DFT results

| Crystal | Space group | System | Method | Remark | Core-level Be 1s binding-energy shift (relative to the perfect crystal) [eV] | Initial-state part of the Be 1s shift (relative to the perfect crystal) [eV] | Final-state (screening) part of the Be 1s shift (relative to the perfect crystal) [eV] |
|---|---|---|---|---|---|---|---|
| wurtzite BeO | P63mc | vacancy of O next to a vacancy of O, charge +2, atom: Be with 3 O at 1.59 to 2.06 Å and 1 Be at 2.25 Å, 1.4 Å from the defect | r²SCAN ΔSCF | such values missed their lab check, which had only other elements | 0.85 | 1.62 | -0.77 |